Simulation summary

According to ωB97M(2)//PBE0-D3(BJ), the gas-phase reaction Ru(EtCp)(dmpd) + H2O → Ru(dmpd)(OH) + EtCpH (dmpd: 2,4-dimethylpentadienyl) (remark: not checked against measurements; the saddle lies below the separated products; the barrier from the reactants' complex may be much higher) has a ΔH‡ (298 K), one step, relative to separated reactants of 184.1 kJ mol⁻¹.

According to ωB97M-V//PBE0-D3(BJ), the gas-phase reaction SiH(NMe2)3 + H2O → Si(NMe2)3(OH) + H2 (remark: not checked against measurements; the barrier from the reactants' complex may be much higher) has a ΔH‡ (298 K), one step, relative to separated reactants of 140.3 kJ mol⁻¹, an apparent Gibbs free energy barrier of the single step at 298 K and 1 bar, relative to infinitely separated reactants of 189 kJ mol⁻¹, an apparent Gibbs free energy barrier of the single step at 500 K and 1 bar, relative to infinitely separated reactants of 222 kJ mol⁻¹ and an apparent Gibbs free energy barrier of the single step at 700 K and 1 bar, relative to infinitely separated reactants of 255 kJ mol⁻¹.

At the r²SCAN-D4//ωB97X-D3(BJ) level, the gas-phase ligand exchange SiCl(CH3)3 + BH3 → SiHCl(CH3)2 + BH2CH3 (remark: not checked against measurements) shows an enthalpy barrier at 298 K with respect to the free reactants on the singlet potential energy surface of 34.3 kJ mol⁻¹.

At the CCSD(T)//PBE0-D3(BJ) level, the gas-phase reaction SeHF → Se + HF (remark: not checked against measurements; the products need a change of spin) shows an enthalpy of activation at 298 K (one step) of 198.6 kJ mol⁻¹.

At the CCSD(T)//PBE0-D3(BJ) level, the gas-phase reaction Te(iPr)2 + NH3 → Te(iPr)(NH2) + C3H8 (remark: not checked against measurements; the barrier from the reactants' complex may be much higher) shows a ΔH‡ (298 K), one step, relative to separated reactants of 252.4 kJ mol⁻¹.

At the r²SCAN-D4//PBE0-D3(BJ) level, the gas-phase reaction GaCl2(NiPr2) → GaHCl2 + iPrN=CMe2 (remark: not checked against measurements) shows an enthalpy of activation at 298 K (one step) of 130.5 kJ mol⁻¹.

According to r²SCAN-D4//ωB97M-V, the gas-phase reaction Se(NMe2)2 + NH3 → Se(NH2)(NMe2) + HNMe2 (remark: not checked against measurements; the barrier from the reactants' complex may be much higher) has a ΔH‡ (298 K), one step, relative to separated reactants of 116.6 kJ mol⁻¹.

According to ωB97M-V//ωB97X-D3(BJ), the gas-phase oxidative addition PtCl2(CO)2 + H2 → PtH2Cl2(CO)2 (remark: this method missed its lab check on activation energies) has an enthalpy barrier at 298 K with respect to the free reactants on the singlet potential energy surface of 119.2 kJ mol⁻¹.